First-principles data

We ran r2SCAN+rVV10 on the etch step (*O)3Si(OH) + HCl(g) → (*O)3SiCl + H2O(g) (HCl replacing OH) on OH-terminated a-SiO2, 4.1 OH/nm² (at a site where one Si atom starts bonded to O at 1.60, O at 1.63, O at 1.64, O at 1.64 Å, 1.45 nm² cell) (remark: one patch of a glass that a learned potential made; one site of one small amorphous model; the surface is metastable, as it has a lower form) and found that its d(Si–Cl) of the new bond in the product is 2.03 Å.

When the etch step (*Si)(*SiH)2SiCl + HCl(g) → (*SiH)2SiCl2 + *SiH (HCl breaking the Si-Si back bond) on Si(110), with one H on each top Si atom (1.25 nm² cell) is calculated with r2SCAN+rVV10, the newly formed Si–Cl bond distance in the product state is 2.07 Å and the newly formed Si–H bond distance in the product state is 1.49 Å.